crystal	symmetry	case	functional	ionization potential (IP) [eV]	measured
(10-11) apatite-type O12Pb3Si3Y2 surface	-	-	r²SCAN	6.52	-
Bi2Te3	P-3m1	(0001) surface	r2SCAN+rVV10	5.64	Bi2Te3 (R-3m): ionisation energy 5.3 eV (photoemission threshold)
(11-1) Rb2SnTe4 surface	#14	-	r2SCAN+rVV10	4.80	-
(11-20) O3SbSr surface	#148	-	r²SCAN	5.68	-
chalcopyrite ZnSnAs2	I-42d	(110) surface	r²SCAN	5.07	-
(001) Mg2O8Ti3 surface	#2	-	r²SCAN	6.55	-
GeF2	P212121	(101) surface	r2SCAN+D4	6.87	-
(110) chalcopyrite BeCN2 surface	-	-	r²SCAN	6.37	-
PbS	P4/ncc	(001) surface	r2SCAN+rVV10	4.74	PbS (Fm-3m): ionisation energy 5 eV (photoemission threshold)
(0001) BiO3Sc surface	#148	-	r²SCAN	4.06	-
Cu4Si5S8	I-4m2	(110) surface	r²SCAN	5.32	-
(001) CaLi2S4Sn surface	#121	-	r2SCAN+rVV10	5.89	-
(0001) Al2CaO8Si2 surface	#165	-	r²SCAN	5.37	-
(11-20) Ag3NO3Se surface	#161	-	r²SCAN	5.40	-
(001) MnO4Rh2 surface	#10	-	r2SCAN+U	3.21	-
(100) BaLi2S4Si surface	#121	-	r²SCAN	6.28	-
(131) Ca5P8 surface	#12	-	r²SCAN	4.37	-
(010) Fr2GeO3 surface	#64	-	GGA-PBEsol	3.43	-
(100) I2NbO surface	#5	-	r2SCAN+rVV10	5.51	-
(001) Ge6HgSb2Si surface	#119	-	r²SCAN	5.16	-
perovskite NaSbO3	Pnma	(001) surface	r²SCAN	7.02	-
(20-1) Cu2SeTe2Zr surface	#12	-	r²SCAN	4.77	-
NiPdS3	P21/m	(001) surface, no spin	r2SCAN+rVV10	5.21	-
(100) O8PRbSb2 surface	#15	-	r²SCAN	7.15	-
(001) LaS3Tl3 surface	#11	-	r2SCAN+rVV10	4.97	-
(100) RaS3Zr surface	#62	-	r2SCAN+rVV10	6.02	-
(001) Cs7Cu7O16 surface	#63	-	r2SCAN+U	4.02	-
stannite Cu2CdSiTe4	I-42m	(001) surface	r²SCAN	4.79	-
(001) ordered Rb0.5K0.5Ni2CoO6 surface	#12	NM calculation	r2SCAN+U	3.23	-
Cs3In2BiAs2	Cmce	(001) surface	r2SCAN+rVV10	1.97	-
(100) AlBO3 surface	#15	-	r²SCAN	7.20	-
Ca2CrRe2O12	Pbcn	(100) surface, no spin	r²SCAN	7.38	-